Calculated properties

- Hf2RuSi2 in C2/m: r2SCAN meta-GGA reflectance (450 nm) 47 %, reflectance (550 nm) 49 %, reflectance (633 nm) 49 %, reflectance (650 nm) 48 %
- monoclinic intermetallic Cu10Zn in C2/m: r2SCAN meta-GGA colour CIELAB (L*) 86, colour CIELAB (a*) 2, colour CIELAB (b*) 10, colour CIELAB (C*) 10
- monoclinic SnK2P2O7 in P21/c: r2SCAN meta-GGA electron mass (at 14° from the normal to the ab plane) 1.5 m_e, electron mass (along b) 1.6 m_e, electron mass (at 14° from a) 5.0 m_e
- Tl6SBr4 in P4/mnc: r2SCAN+rVV10 field gradient Vzz (S) 1.40 ×10²¹ V/m², field gradient's asymmetry (S) 0.00, quadrupole coupling size (S) 2.35 MHz, highest NQR line (S) 1.17 MHz, field gradient Vzz (Br) 2.83 ×10²¹ V/m², field gradient's asymmetry (Br) 0.77
- orthorhombic calcium gallium phosphide Ca5Ga2P6 in Pbam: r2SCAN meta-GGA field gradient Vzz (Ga) 7.94 ×10²¹ V/m², field gradient's asymmetry (Ga) 0.01, quadrupole coupling size (Ga) 32.8 MHz, highest NQR line (Ga) 16.4 MHz
- Zr6CO in P-31c: r2SCAN meta-GGA permittivity at 633 nm (ε1) 3.8, permittivity at 633 nm (ε2) 23
- hexagonal intermetallic BaPdBi in P63/mmc: r2SCAN+rVV10 reflectance (450 nm) 23 %, reflectance (550 nm) 50 %, reflectance (633 nm) 50 %, reflectance (650 nm) 49 %
- LaPtIn4 in Cmcm: r2SCAN meta-GGA states at the Fermi level per eV per atom of its element (La 5d) 0.46, states at the Fermi level per eV per atom of its element (La 4f) 0.11, states at the Fermi level per eV per atom of its element (Pt 5d) 0.15, states at the Fermi level per eV per atom of its element (In 5s) 0.051, states at the Fermi level per eV per atom of its element (In 5p) 0.22